With r²SCAN, we obtain for HfZrTi2Ir2 [Pmma] (superlattice with 2/2 periodicity) a mean distance from Hf to its 16 nearest neighbours of 3.128 Å.